First-principles data

Crystal & System & Theory & Remark & Quadrupole coupling C_Q of ¹⁷O [MHz] & Field-gradient asymmetry η \\
\hline
low-density a-InGaZnO4 (ρ = 5.24 g/cm³) & O atom (of a hydroxyl; neighbours Ga at 1.86 Å (which has 4 O), Ga at 1.93 Å (4 O); H at 0.997 Å; 1.0 Å from the defect) at interstitial H (charge +1; as a hydroxyl; nearest metals Ga at 2.4 Å, Ga at 2.5 Å, Zn at 2.9 Å, Zn at 3.1 Å and Ga at 3.2 Å) & LAK on r²SCAN geometries & such values missed their lab check; a learned potential made the glass & 7.20 & 0.51 \\